NiFe (P4/nmm) ((110) plane strained biaxially by -1%) was studied in GGA-PBE (remark: doubtful), where its shortest Fe–neighbor distance in the first coordination shell equals 2.488 Å.

CrFeCl4 (Cm) was studied in rev-vdW-DF2, where its shortest Fe–neighbor distance in the first coordination shell equals 2.454 Å and its distance from Fe to its farthest first-shell neighbor equals 2.500 Å.

Ca2FeSbO6 (P21/m) was studied in GGA-PBE (remark: not the ground state), where its shortest Fe–neighbor distance in the first coordination shell equals 1.996 Å and its distance from Fe to its farthest first-shell neighbor equals 2.113 Å.